Computed values

Compound, Space group, System, Theory, Remark, Result, lab value
orthorhombic ordered NbW₀.₅Mo₀.₅S₄, No. 25, -2% biaxial strain in the (010) plane, r²SCAN+D3(BJ), -, cell parameter a 3.195 Å; b lattice parameter 12.24 Å; length of lattice vector c 5.536 Å; D_calc 5.540 g/cm^3; mean distance to the closest neighbouring atom 2.406 Å; minimum first-shell coordination distance d_min of W 2.395 Å, -
NbSiC2, R3m, -, PET-OMAD-S (machine-learned potential), -, shear modulus (VRH average) 76.77 GPa; VRH Young's modulus 203.8 GPa; c11 334.5 GPa; c12 105.2 GPa; c13 130.0 GPa; c33 374.2 GPa, -
monoclinic ordered W₀.₅Mo₀.₅O₃, No. 11, -, SevenNet-0 (machine-learned potential), -, shear modulus (VRH average) 79.47 GPa; VRH Young's modulus 203.7 GPa, -
tetragonal Co₆TaW, No. 123, -, WC, -, calculated energy gap 0.00 eV, -
TaHfW2N4, Pmm2, Pmm2 order with 67% unlike pairs, DFT-r2SCAN, -, volume 10.7 Å^3/atom, -
tetragonal InNaO, No. 123, +2.4% biaxial strain in the (001) plane, PET-OMAD-S (machine-learned potential), -, strain energy Es 5.317 meV atom⁻¹; direction-averaged in-plane stress σip (positive for tension) 1.992 GPa, -
rock-salt MgSe, Fm-3m, -, PBE0, -, calculated energy gap 3.40 eV, "MgSe (zinc blende, F-43m): band gap = 4.05 eV (300 K)"
white tin (tin), -, -, GFN1-xTB (tight binding), -, lowest Γ-point phonon frequency excluding acoustic modes (imaginary reported as negative) -56.48 cm⁻¹, -
AlBN2, R3m, -, DFT-r2SCAN, doubtful, hole effective mass mh* harmonically averaged over directions 0.670 m_e, -
trigonal ordered InAg₂Cl₂.₅Br₀.₅, No. 156, "+2% biaxial strain in the (10-10) plane, other dimensions held", DFT-PBE, -, hole effective mass mh* harmonically averaged over directions 1.120 m_e; strain energy Es 2.526 meV atom⁻¹; direction-averaged in-plane stress σip (positive for tension) 0.660 GPa, -
orthorhombic AsGa₆P₂Sb₃, No. 25, -, PET-OMAD-S (machine-learned potential), -, bulk modulus B0 59 GPa, -
orthorhombic Ge₃Ni₂PdTaTi₂, No. 38, +1.5% biaxial strain in the (001) plane, SevenNet-l3i5 (machine-learned potential), -, volume 14.9 Å^3/atom, -
hexagonal Mo₂ReS₈W, No. 187, +1.2% biaxial strain in the (0001) plane, PBE+D3(BJ), -, volume 17.5 Å^3/atom, -
tetragonal ordered InP₀.₈As₀.₂, No. 82, -, PET-OMAD-S+D3(BJ) (machine-learned potential), without LO-TO splitting, ω_max(Γ) 349 cm⁻¹, -
orthorhombic Pb₂SeSnTe₂, No. 44, -0.8% biaxial strain in the (010) plane, DFT-r2SCAN, -, strain energy Es 1.322 meV atom⁻¹; direction-averaged in-plane stress σip (positive for tension) -0.772 GPa, -
IMgPZn, -, "ultrathin sheet, +3% uniaxial strain in its plane, at right angles to a shortest lattice vector", DFT (LDA), without LO-TO splitting, ω_max(Γ) 435 cm⁻¹, -